Simulation summary

We ran PET-OMat-S (machine-learned potential) on MoGa12 in Im-3 (remark: without LO-TO splitting) and found that its highest Γ-point phonon frequency is 196 cm-1.

When LuInSe2 in R-3m is calculated with DFT (PBEsol) (remark: without LO-TO splitting), the highest Γ-point phonon frequency is 165 cm-1.

When SrCaZr3O8 in Cm is calculated with MACE-MPA-0 (machine-learned potential) (remark: without LO-TO splitting), the highest Γ-point phonon frequency is 599 cm-1.

When ordered Ag3Al0.5In1.5 in Cm is calculated with PET-OMAD-S (machine-learned potential) (remark: without LO-TO splitting), the highest Γ-point phonon frequency is 217 cm-1.

When RbKTe5 in Cm is calculated with N12 (remark: without LO-TO splitting), the highest Γ-point phonon frequency is 160 cm-1.

We ran PET-OMat-S (machine-learned potential) on CdZn5 in P-62m (remark: without LO-TO splitting) and found that its highest Γ-point phonon frequency is 189 cm-1.

We ran PET-OMat-S (machine-learned potential) on Mg3SnSe4 in I-42m (remark: without LO-TO splitting) and found that its highest Γ-point phonon frequency is 272 cm-1.

When Mg4P2ClI in R-3m is calculated with PET-MAD-S 1.6 (machine-learned potential) (remark: without LO-TO splitting), the highest Γ-point phonon frequency is 346 cm-1.